First-principles data

Crystal; Space group; Functional; Calculated VBM–CBM gap [eV]
tetragonal NbScBa2O6; P4/mmm, tetragonal; PBE; 0.53